Computed values

* KGeO2H (Cmcm, no. 63): TASK conduction-band effective mass 2.03 m₀